r2SCAN+rVV10 gives Ca/Si co-substituted wurtzite AlN with cation-site fractions of 4.17% Ca and 4.17% Si (0 GPa, Al44Ca2Si2N48 quasirandom supercell, single configuration) an average Z*_Born(Al) for directions perpendicular to c of 2.54 e, an average cc component of the Born effective charge tensor of Al of 2.69 e, an average Z*_Born(Ca) for directions perpendicular to c of 2.16 e, an average cc component of the Born effective charge tensor of Ca of 2.22 e, an average Z*_Born(Si) for directions perpendicular to c of 3.07 e and an average cc component of the Born effective charge tensor of Si of 3.20 e.

rev-vdW-DF2 gives one O atom filling a single Ni vacancy 3.8 Å beneath the Si-terminated (111) facet of NiSi2 (optimized geometry has O off its nominal site) a vertical position of O above the clean surface's outermost atoms of -2.73 Å, a Δr(O) relative to the lattice site of 1.26 Å, a distance between O and the closest Si atom of 1.68 Å, a q_Bader(O) of -1.63 e and a largest atomic displacement in the host lattice of 0.34 Å.

a collision-limit estimate on ωB97M(2)//PBE0-D3(BJ) predicts that the gas-phase reaction MoCl(OH)4 → Mo(OH)4 + Cl (remark: not checked against measurements) has a log10 of the upper limit to the high-pressure-limit rate constant (s⁻¹) at 200 °C of -18.2, a log10 of the upper limit to the high-pressure-limit rate constant (s⁻¹) at 300 °C of -12.0 and a log10 of the upper limit to the high-pressure-limit rate constant (s⁻¹) at 400 °C of -7.6.

HSE06 gives H interstitial near the amorphous HfO2/amorphous InGaZnO4 interface (distance to interface 2 = 5.4 Å, in a-InGaZnO4, CN(O) = 1 at q = +1, CN(O) = 1 at q = -1) (remark: one site in one model; shallow levels aren't counted; its depth differs with its charge) a stable charge state q for any E_F in the a-InGaZnO4 gap of 1 e.

rev-vdW-DF2 gives breakdown of (CH3)2NNH2* into N(CH3)2* and NH2* on an Ir(111) surface carrying a preadsorbed F layer of 9.7 atoms per nm² (surface cell area 1.03 nm²) (remark: the barrier may be too low, as DFT didn't follow the whole path) a TS bond distance of the cleaving N–N bond of 2.54 Å, an imaginary frequency of the transition state (magnitude, rigid slab) of 76 cm⁻¹, a Q_ads^TS (Bader, net) of 0.25 e and a ZPE correction to E_a,fwd of -0.14 eV.

r2SCAN predicts that a Ga atom (bonded to 4 O; 1.93 Å from the defect) at an O vacancy holding one H (charge +1; as H on metal; the missing O was bonded to 2 In and 1 Ga; nearest metals Ga at 1.9 Å, In at 2.4 Å, In at 2.9 Å, Zn at 3.3 Å and Zn at 4.0 Å) in InGaZnO4 (amorphous, low density, 4.75 g/cm³) (remark: such values missed their lab check; a learned potential made the glass) has a gallium-71 quadrupolar coupling C_Q of 20.5 MHz and an asymmetry η_Q of the quadrupole coupling tensor of 0.36.

LAK on r2SCAN geometries predicts that an In atom (neighbours O at 2.13, 2.16, 2.22, 2.26 and 2.36 Å; nearest metal Zn at 3.09 Å; 2.0 Å from the defect) with the most spin in its sphere at an O vacancy (charge +1; the missing O was bonded to 1 In and 2 Zn; nearest metals In at 2.0 Å, Zn at 2.1 Å, Zn at 2.2 Å, In at 3.3 Å and Ga at 3.5 Å) in a-InGaZnO (In:Ga:Zn = 3:1:2) (remark: a learned potential made the glass; this form is never the stable one in HSE06) has a s contribution to the local spin moment in the PAW sphere of 0.096 electrons, a p spin population ρ_p inside the atom's PAW sphere of 0.068 electrons and a l = 2 spin population in the atom's PAW augmentation sphere of 0.004 electrons.

HSE06 gives substitutional Sn on the Zr site in monoclinic O2Zr (space group No. 14) (neutral charge state) a nearest-neighbor Sn–O distance of 2.03 Å, a spring constant for stretching between tin and the closest oxygen atom of 8.5 eV/Å², a distance between Sn and its 2nd closest neighboring O atom of 2.06 Å, a bond-stretching force constant between tin and its 2nd closest oxygen atom of 7.2 eV/Å², a Sn–O distance (3rd nearest O atom) of 2.10 Å and a Sn–O bond-stretching force constant k (3rd closest O atom) of 5.2 eV/Å².